DFT results

When Zn on Ga's site in zinc-blende GaP [F-43m] (charge -1) is calculated with r2SCAN, the Zn–P distance to the 4 nearest P neighbors is 2.35 angstrom and the longitudinal force constant Φ<sub>L</sub>(Zn–P) for the 4 P atoms nearest to Zn is 4.9 eV/Å².